Computed values

With r2SCAN, we obtain for Ag7AuF12 [Immm] an Ag 4d orbital occupancy per atom of 9.7, an occupied Ag 4d band center relative to the Fermi level of -2.02 eV, an Au 5d orbital occupancy per atom of 8.8, an occupied Au 5d band center relative to the Fermi level of -4.59 eV, a F 2p orbital occupancy per atom of 5.6 and an occupied F 2p band center relative to the Fermi level of -4.51 eV. Calculations on In2GaVO6 [R3] with r2SCAN+U yield a linear pressure coefficient of E<sub>g</sub> of 1.1 meV/GPa, a computed dE_g/d ln V of -0.20 eV, a volume scaling exponent of the magnetic moment of 0.14 and a bulk modulus under hydrostatic loading of 188 GPa.